{"compound": "GeBiSbTe4", "space_group": "R3m", "lab value": "GeBiSbTe4 (trigonal, R-3m): band gap 0.2 eV", "method": "LDA", "remark": "doubtful: the gap is so narrow that the bands may be crossed or inverted", "theoretical band gap [eV]": 0.03}
{"compound": "FeB-type titanium monoboride", "system": "-0.5% biaxial strain in the (001) plane", "method": "LDA", "distance from B to its farthest first-shell neighbor [angstrom]": 1.779, "strain perpendicular to the (001) plane [%]": 0.214}